First-principles data

At the TM level, Al6N4AsP (Cm) shows an enthalpy of formation of -1.0 eV/atom.

At the HSE06 level, monoclinic Cr<sub>2</sub>In<sub>4</sub>SeS<sub>7</sub> (Cm) (remark: doubtful: it includes the strain energy of another functional's geometry) shows an enthalpy of formation of -0.7 eV/atom.

According to LDA, PdPt3Ni4Ge2Ti2 (I4mm) (remark: doubtful: it includes the strain energy of another functional's geometry) has an enthalpy of formation of -0.4 eV/atom.

According to LDA, Y3Sc3In2N8 (P2/m) (remark: doubtful: it includes the strain energy of another functional's geometry) has an enthalpy of formation of -1.6 eV/atom.

According to PBEsol, tetragonal Sc<sub>2</sub>Ag<sub>2</sub>CrW<sub>3</sub>O<sub>16</sub> (P-4m2) has an enthalpy of formation of -2.1 eV/atom.

According to PET-OMat-S (machine-learned potential), YNiSn (P-62m) has an enthalpy of formation of -0.7 eV/atom.

At the LDA level, MoPt2Se5Te (Cm) (remark: doubtful: it includes the strain energy of another functional's geometry) shows an enthalpy of formation of -0.3 eV/atom.

At the MACE-MPA-0 (machine-learned potential) level, trigonal TaNbW<sub>4</sub> (P-3m1) shows an enthalpy of formation of -0.1 eV/atom.

At the PET-OMat-S+D3(BJ) (machine-learned potential) level, Al2Ga4Te3S3 (Cm) shows an enthalpy of formation of -0.5 eV/atom.

At the HSE06 level, monoclinic InSn<sub>3</sub>Bi (P2<sub>1</sub>/m) (remark: doubtful: it includes the strain energy of another functional's geometry) shows an enthalpy of formation of 0.1 eV/atom.

According to MS1, monoclinic Zr<sub>4</sub>Ga<sub>2</sub>Se<sub>3</sub>S<sub>5</sub> (Cm) (remark: doubtful: it includes the strain energy of another functional's geometry) has an enthalpy of formation of -1.2 eV/atom.

According to PET-MAD-S 1.6 (machine-learned potential), monoclinic BaPt<sub>2</sub>GeBi (P2<sub>1</sub>/m) has an enthalpy of formation of -0.8 eV/atom.

According to vdW-DF3-opt2, Zr4NbGa3 (I4/mcm) (remark: doubtful: it includes the strain energy of another functional's geometry) has an enthalpy of formation of -0.5 eV/atom.

At the PBEsol level, monoclinic In<sub>3</sub>GaSb<sub>3</sub>As (Pm) shows an enthalpy of formation of 0.0 eV/atom.

At the GAM level, tetragonal Zr<sub>6</sub>AuAg (I4/mmm) (remark: doubtful: it includes the strain energy of another functional's geometry) shows an enthalpy of formation of -0.1 eV/atom.

At the HSE06+D3(BJ) level, Hf4TaNbSe6Te6 (P1) (remark: doubtful: it includes the strain energy of another functional's geometry) shows an enthalpy of formation of -1.0 eV/atom.

According to vdW-DF3-opt1, filled Re3B-type V<sub>3</sub>PN (remark: doubtful: it includes the strain energy of another functional's geometry) has an enthalpy of formation of -1.1 eV/atom.

At the LDA level, monoclinic Sn<sub>4</sub>S<sub>3</sub>Se<sub>3</sub>Te<sub>2</sub> (Pm) (remark: doubtful: it includes the strain energy of another functional's geometry) shows an enthalpy of formation of -0.3 eV/atom.

At the PET-OMat-S (machine-learned potential) level, rhombohedral Ni<sub>2</sub>CuAl<sub>2</sub> (R3m) shows an enthalpy of formation of -0.3 eV/atom.

According to PBEsol, orthorhombic MnPt<sub>5</sub>Ni<sub>6</sub> (Cmmm) has an enthalpy of formation of -0.1 eV/atom.

According to PET-OMat-S (machine-learned potential), monoclinic MgSc<sub>3</sub>Ru<sub>2</sub>Ir<sub>2</sub>Zn<sub>4</sub> (Cm) has an enthalpy of formation of -0.4 eV/atom.

At the r2SCAN+rVV10 level, cubic NbFeIrAl (F-43m) (remark: doubtful: it includes the strain energy of another functional's geometry) shows an enthalpy of formation of -0.5 eV/atom.

According to r2SCAN-L, ScZr3Cu4 (P4/mmm) (remark: doubtful: it includes the strain energy of another functional's geometry) has an enthalpy of formation of -0.1 eV/atom.

According to r2SCAN-L, monoclinic Sc<sub>3</sub>Au<sub>2</sub>Zn<sub>4</sub> (C2/m) (remark: doubtful: it includes the strain energy of another functional's geometry) has an enthalpy of formation of -0.5 eV/atom.

According to HSE06, tetragonal TaMo<sub>2</sub> (P4/mmm) (remark: doubtful: it includes the strain energy of another functional's geometry) has an enthalpy of formation of -0.2 eV/atom.

At the r2SCAN level, orthorhombic Co<sub>7</sub>Cu<sub>3</sub> (Amm2) shows an enthalpy of formation of 0.1 eV/atom.

At the mBEEF level, Lu6IrO12 (R-3) (remark: doubtful: it includes the strain energy of another functional's geometry) shows an enthalpy of formation of -3.2 eV/atom.

At the PET-OMat-S (machine-learned potential) level, a 2D slab of orthorhombic TaNiTe<sub>2</sub> (Pmna) (1 layer) (remark: doubtful: it includes the strain energy of another functional's geometry) shows an enthalpy of formation of -0.4 eV/atom.

According to BEEF-vdW, orthorhombic La<sub>2</sub>Ni<sub>2</sub>Au (Cmmm) (remark: doubtful: it includes the strain energy of another functional's geometry) has an enthalpy of formation of -0.6 eV/atom.

At the PET-OMat-S (machine-learned potential) level, monoclinic Co<sub>3</sub>Ni<sub>8</sub> (C2/m) shows an enthalpy of formation of 0.0 eV/atom.

At the WC level, rhombohedral BaSr<sub>2</sub>V<sub>2</sub>O<sub>8</sub> (R3m) (remark: doubtful: it includes the strain energy of another functional's geometry) shows an enthalpy of formation of -3.1 eV/atom.

At the r2SCAN+rVV10 level, hexagonal SrGaSi (P-6m2) shows an enthalpy of formation of -0.6 eV/atom.